{"formula": "amorphous InGaZnO4 of low density (5.24 g/cm³)", "case": "Ga atom (neighbours O at 1.80, 1.83, 1.87 and 1.87 Å; nearest metal Zn at 2.84 Å), defect-free, quenched sample 3", "xc": "HSE06 ΔSCF on r2SCAN geometries", "remark": "not checked against measurements; a learned potential made the glass", "Ga 2p core-level binding energy shift relative to the Ga average in the defect-free film [eV]": -0.11}
{"formula": "Ga2O3 (amorphous)", "case": "Ga atom (with a share of the trapped electrons; neighbours O at 1.86, 1.92 and 1.96 Å; nearest metal Ga at 2.49 Å; 1.59 Å from the defect) at an O vacancy (charge 0; the missing O was bonded to 3 Ga; nearest metals Ga at 1.6 Å, Ga at 1.6 Å, Ga at 1.9 Å, Ga at 3.4 Å and Ga at 3.5 Å)", "xc": "r2SCAN ΔSCF", "remark": "not checked against measurements; a learned potential made the glass", "Ga 2p core-level binding energy shift relative to the Ga average in the defect-free film [eV]": 0.03}